Calculated properties

r²SCAN on HSE06 geometries run on wurtzite AlN (space group P63mc), Au on Al's site, charge +1, spin 3/2, about C3v symmetry, nucleus: N with 3 Al at 1.89 to 1.90 Å and 1 Au at 2.12 Å, 2.12 Å from the atom with the most spin (remark: in a test radical the isotropic part was over 25% off the all-electron value) finished: isotropic ¹⁴N hyperfine coupling a = 9.71 MHz, axial ¹⁴N hyperfine coupling b (A∥ = a + 2b) = 5.34 MHz